Calculations on the (100) surface of Na4AgAu [I422] with DFT (r2SCAN) yield a surface energy of 0.4 J/m².

With r²SCAN+rVV10, we obtain for a (112)-oriented surface of ordered Hg0.5Cd0.5Te [P-4m2] a surface energy of 0.3 J/m².

With r²SCAN+D4, we obtain for a (0001)-oriented surface of TaSi2P4 [P63/mmc] a surface energy of 0.1 J/m².

Calculations on a (103)-oriented surface of TaCu2AgSe4 [P-42m] with DFT (r2SCAN) (remark: may be polar) yield a surface energy of 0.5 J/m².

Calculations on a (012)-oriented surface of TcWSiP [Pmm2] with DFT (r2SCAN) yield a surface energy of 2.3 J/m².

Calculations on a (001)-oriented surface of Ir4OsNiLi2 [Pmm2] (ISPIN = 1) with DFT (r2SCAN) yield a surface energy of 2.4 J/m².

With DFT (r2SCAN), we obtain for a (011)-oriented surface of NbAlO3 [Pmn21] (remark: may be polar) a surface energy of 1.8 J/m².

With r²SCAN+rVV10, we obtain for a (101)-oriented surface of PbCsF3 [P4mm] a surface energy of 0.2 J/m².

With DFT (r2SCAN), we obtain for a (111)-oriented surface of GaIn8Ag3 [Pm-3m] a surface energy of 0.6 J/m².

Calculations on a (101)-oriented surface of AlZn2AgO4 [I-42m] with DFT (r2SCAN) (remark: may be polar) yield a surface energy of 1.3 J/m².

With DFT (r2SCAN), we obtain for the (110) surface of Sr2MgTeO6 [I4/m] a surface energy of 1.4 J/m².

With r²SCAN+rVV10, we obtain for the (001) surface of AgAlGeSe4 [I-4] a surface energy of 0.7 J/m².

Calculations on a (310)-oriented surface of MoN [Pm-3m] with DFT (r2SCAN) yield a surface energy of 2.1 J/m².

With r²SCAN+rVV10, we obtain for a (0001)-oriented surface of Nb3InTe2I6 [P3m1] (remark: may be polar) a surface energy of 0.1 J/m².

With DFT (r2SCAN), we obtain for a (10-11)-oriented surface of Cd3Ag [P-6m2] a surface energy of 0.6 J/m².

Calculations on the (11-20) surface of ZrNb7 [R-3m] with DFT (r2SCAN) yield a surface energy of 2.1 J/m².

Calculations on a (10-12)-oriented surface of NbZrYB6 [P6mm] with DFT (r2SCAN) yield a surface energy of 2.9 J/m².

Calculations on a (20-23)-oriented surface of Be3CaO4 [P-62c] with DFT (r2SCAN) yield a surface energy of 1.1 J/m².

With DFT (r2SCAN), we obtain for the (111) surface of Na2NiTiO4 [P2/m] a surface energy of 0.7 J/m².

With r²SCAN+U, we obtain for a (001)-oriented surface of CrHoO3 [Pnma] a surface energy of 1.9 J/m².

Calculations on a (01-18)-oriented surface of Ba4O3 [R-3m] with r²SCAN+rVV10 yield a surface energy of 0.4 J/m².

Calculations on a (101)-oriented surface of Al2RuNi [P4/mmm] (ISPIN = 1) with DFT (r2SCAN) yield a surface energy of 2.6 J/m².

Calculations on a (11-20)-oriented surface of ZnCuLuTe3 [R3m] with r²SCAN+rVV10 yield a surface energy of 0.6 J/m².

Calculations on a (112)-oriented surface of PtMo2 [Cmcm] with DFT (r2SCAN) yield a surface energy of 2.5 J/m².

Calculations on the (100) surface of ZnSb2 [Pbca] with DFT (r2SCAN) yield a surface energy of 0.3 J/m².

With DFT (r2SCAN), we obtain for a (11-21)-oriented surface of GaIrZrMg [P-3] a surface energy of 1.4 J/m².

With DFT (r2SCAN), we obtain for a (01-12)-oriented surface of Ga4NaN4H [P3m1] (remark: may be polar) a surface energy of 1.7 J/m².

Calculations on a (012)-oriented surface of ordered Cs2Te1.5S1.5 [P21] with r²SCAN+rVV10 yield a surface energy of 0.3 J/m².

With r²SCAN+rVV10, we obtain for a (100)-oriented surface of Pb2Se5 [C2] a surface energy of 0.2 J/m².

With DFT (r2SCAN), we obtain for a (210)-oriented surface of MgBa4Sb3O12 [Im-3m] a surface energy of 0.8 J/m².

Calculations on a (103)-oriented surface of Be3HgTe4 [I-42m] with DFT (r2SCAN) yield a surface energy of 0.5 J/m².

With DFT (r2SCAN), we obtain for a (112)-oriented surface of Ag2CaSi2 [I4/mmm] a surface energy of 0.9 J/m².